DFT results

crystal, symmetry, method, remark, result
monoclinic SrLuAgS3, C2/m, r²SCAN, -, E(VB) − E(VB−1) 0.62 eV
monoclinic MnPd6In3, P2_1/m, r²SCAN, -, 3d-projected electron count per Mn site in the occupied bands 5.4; mean energy of the filled manganese 3d states measured from the Fermi level -3.47 eV; 4d-projected electron count per Pd site in the occupied bands 9.4; mean energy of the filled palladium 4d states measured from the Fermi level -3.05 eV; 5s-projected electron count per In site in the occupied bands 1.1; mean energy of the filled indium 5s states measured from the Fermi level -6.50 eV
orthorhombic Sr2OIF, Cmme, HSE06, -, theoretical energy band gap 4.26 eV
monoclinic Y4PdPS2, P2/m, r²SCAN, -, Drude plasma energy ħΩ_p 2.50 eV; rms band velocity at the Fermi level 3.44 ×10⁵ m/s; bulk resistivity × electron mean free path 28.0 ×10⁻¹⁶ Ω m²; min. plasma freq. 2.08 eV; largest intraband plasma frequency 2.90 eV; resistivity scaling figure of merit ρλ for the best axis 21.9 ×10⁻¹⁶ Ω m²
monoclinic Sr2ZnAl2, C2/m, r²SCAN, -, Bader volume averaged over Sr sites 22.1 Å^3; Bader volume averaged over Zn sites 27.7 Å^3; Bader volume averaged over Al sites 33.0 Å^3
tetragonal La2NiGa12, P4/nbm, r²SCAN, -, ε′(633 nm) 2.0; imaginary relative permittivity (2nk) at 633 nm 27
NbCuSi, Pnma, r²SCAN, -, magnitude of the Cu quadrupole coupling constant 4.16 MHz; highest Cu NQR frequency 2.33 MHz; electric field gradient (EFG) V_zz at silicon nuclei 2.63 ×10²¹ V/m²; η_Q(Si) 0.19
LaNiZn2, R3m, r²SCAN, -, hyperbolic spectral bandwidth Δ(ħω) 0.00 eV; mean imaginary dielectric constant ε₂ due to interband transitions at wavelengths of 800 to 2500 nm 44
Cs3H2Br, P-3m1, r²SCAN+rVV10, -, "m* of holes parallel to the (001) plane 1.5 m₀; c-axis hole mass m_h,c 6.1 m₀"
orthorhombic HfMoAl, Imma, r²SCAN, -, magnitude of the Mo quadrupole coupling constant 1.84 MHz; highest Mo NQR frequency 0.550 MHz; electric field gradient (EFG) V_zz at aluminum nuclei 3.22 ×10²¹ V/m²; η_Q(Al) 0.95; magnitude of the Al quadrupole coupling constant 11.4 MHz; highest Al NQR frequency 3.05 MHz
GaC5NH5I3, P-1, r²SCAN+rVV10, -, 4p-projected electron count per Ga site in the occupied bands 1.6; band center ε_4p − E_VBM of occupied Ga states -4.78 eV; 2p-projected electron count per C site in the occupied bands 2.8; band center ε_2p − E_VBM of occupied C states -5.26 eV; 5p-projected electron count per I site in the occupied bands 5.3; band center ε_5p − E_VBM of occupied I states -1.04 eV
hexagonal LaZn5, P6/mmm, r²SCAN, -, partial DOS of La 5d states at E_F per eV and La atom 0.81; partial DOS of La 4f states at E_F per eV and La atom 0.11; partial DOS of Zn 3d states at E_F per eV and Zn atom 0.007
hexagonal GaVO3, P6_3/mmc, r²SCAN+U, elastically unstable, density 5.40 g/cm³
tetragonal Rb2MgCdAs2, P-4m2, r²SCAN+rVV10, -, m_e* 0.14 m₀
monoclinic C13H13ClN2O3, P2_1, r²SCAN+rVV10, -, theoretical direct band gap 2.92 eV
monoclinic Rb3PuF7, Cm, r²SCAN+U, -, theoretical energy band gap 2.69 eV